{"compound": "amorphous phase of SiO₂", "system": "one H2 molecule", "method": "transition-state theory on rev-vdW-DF2 on r²SCAN+rVV10 geometries", "remark": "not checked against measurements; a learned potential made the glass; uncertain by an order of magnitude or more; in some cells one of the path's saddles is unconfirmed, so the barrier may be too low", "log10 permeability in mol/(m s Pa) at 25 °C (dilute-gas limit, median of 5 cells)": -20.0, "log10 permeability in mol/(m s Pa) at 200 °C (dilute-gas limit, median of 5 cells)": -17.4, "log10 permeability in mol/(m s Pa) at 400 °C (dilute-gas limit, median of 5 cells)": -16.1, "log10 permeability in mol/(m s Pa) at 900 °C (dilute-gas limit, median of 5 cells)": -14.5}
{"compound": "porous organosilicate glass (SiCOH) with a CH3:Si ratio of 2:3 (Si₂₇C₁₈O₄₅H₅₄ model)", "system": "one NH3 molecule", "method": "transition-state theory on r²SCAN on r²SCAN+rVV10 geometries", "remark": "not checked against measurements; the glass is a bond-switching model; uncertain by an order of magnitude or more; a real film may be far more permeable; in some cells what the saddle joins is unconfirmed, or one of the path's saddles is unconfirmed, so the barrier may be too low, or a lower path may be missing, or the top is approximate, as no saddle converged", "log10 permeability in mol/(m s Pa) at 25 °C (dilute-gas limit, median of 5 cells)": -13.1, "log10 permeability in mol/(m s Pa) at 200 °C (dilute-gas limit, median of 5 cells)": -13.4, "log10 permeability in mol/(m s Pa) at 400 °C (dilute-gas limit, median of 5 cells)": -13.4}